Calculated properties

Compound  Case  Functional  Remark  Quadrupole coupling C_Q of ¹⁷O [MHz]
a-InGaZnO (In:Ga:Zn = 10:1:1)  O atom (bonded to 2 In and 1 Ga at 1.93 to 2.13 Å), pristine, quenched model 5  HSE06 on r2SCAN geometries  such values missed their lab check; a learned potential made the glass  -4.38
amorphous Ga-Zn-O with Ga:Zn = 2:1  O atom (bonded to 3 Ga; 1.74 Å from the defect) at interstitial H (charge +1; as a hydroxyl; nearest metals Zn at 2.4 Å, Ga at 2.5 Å, Ga at 2.8 Å, Ga at 2.8 Å and Ga at 2.9 Å)  LAK on r2SCAN geometries  such values missed their lab check; a learned potential made the glass; includes a lasting rearrangement of the glass  3.92